Calculated properties

Task: estimate the LC-ωPBE result for a dangling bond on an As atom back-bonded to two Ga atoms close to the As-terminated GaAs(001)/Al2O3 interface (0.7 Å into the GaAs from interface 1, the upper As-terminated (001) face of GaAs against Al2O3, total charge 0, reaction: among the atoms of As• + NH3, a step that breaks As-As, Al-N and N-H and forms As-N, As-H and Al-N) (remark: one path at one site in one model; the dangling bond's spin starts on another atom; not checked against measurements).
Answer: relative energy of the initial state (zero: separated neutral dangling bond and NH3 gas molecule) -0.62 eV and final-state energy relative to the isolated neutral dangling bond and gas-phase NH3 0.16 eV